DFT results

Formula	Symmetry	Theory	Remark	Result
MoCs2As2O9	P-1	r²SCAN	-	enthalpy of formation -1.82 eV per atom
FeNaI4	I-4	r2SCAN+U+rVV10	-	ab-plane effective electron mass 26 m₀
SrIrGa6	P4/mmm	r²SCAN	-	(ρλ)_max (worst transport axis) 25.1 ×10⁻¹⁶ Ω m²
SrCa4P3O12F	P6_3	r²SCAN	-	mh (∥ ab) 18 m₀; c-axis hole effective mass 6.7 m₀
ordered Sr0.5Ca0.5Sn3	P4/mmm	r²SCAN	-	magnitude of the Ca quadrupole coupling constant 0.286 MHz; highest NQR transition frequency for Ca 0.061 MHz
Mn2Tl3GeCl9	P-3m1	r2SCAN+U+rVV10	-	ab-plane effective electron mass 0.47 m₀; me*[001] 0.50 m₀
Y6Mg5Ge	Cmmm	r²SCAN	-	atomic volume 26.4 Å3/atom
Pd4CaGe2	P4_2/mnm	r²SCAN	-	free-carrier plasma energy without interband screening 4.45 eV; minimum unscreened plasma energy over polarizations 4.05 eV; energy of the lowest-lying plasmon 12.55 eV; Q_LSP (−ε′/ε″) at 633 nm 0.68; total solar absorptance of an opaque surface 36 %; daylight transmittance of a 10 nm film 30 %
AgRh2Mg3	Cmmm	r²SCAN	-	mean Mg Bader volume 5.4 Å^3; mean Rh Bader volume 26.6 Å^3; mean Ag Bader volume 23.9 Å^3
RuHCl6	C2/m	r2SCAN+rVV10	-	⟨μ_spin(Ru)⟩ including induced moments 3 μB
Pt3LaSb	I4mm	r²SCAN	metallic, and in good metals electrons carry most of the heat	Pugh's ratio B/G 3.53; longitudinal elastic wave velocity (vl) 3.73 km s⁻¹; transverse wave speed cT 1.69 km s⁻¹; average acoustic velocity 1.91 km s⁻¹; Debye temperature θD 206 K; minimum lattice thermal conductivity κ_min 0.52 W/(m·K)
Ir3NiLa2As4	P-4m2	r²SCAN	-	enthalpy of formation -0.88 eV per atom
carbon	P6_3/mmc	r2SCAN+rVV10	-	volume-normalized absorption cross section of a small nanosphere in water (400–700 nm) 10 μm²/μm³; volume-normalized absorption cross section of a small nanosphere in water (700–1350 nm) 5.8 μm²/μm³
In3Au2Y3	P-62m	r²SCAN	-	atomic volume 24.3 Å3/atom
ThPbLi2S4	P2/m	r²SCAN	-	hole effective mass at 11° from the normal to the ab plane 0.44 m₀; hole effective mass along [010] 1.1 m₀; hole eff. mass (11° from a) 3.6 m₀
Ba5Si	C2/m	r²SCAN	metallic, and in good metals electrons carry most of the heat	Pugh's ratio B/G 1.58; longitudinal elastic wave velocity (vl) 2.29 km s⁻¹; transverse wave speed cT 1.34 km s⁻¹; average acoustic velocity 1.48 km s⁻¹; Debye temperature θD 116 K; minimum lattice thermal conductivity κ_min 0.19 W/(m·K)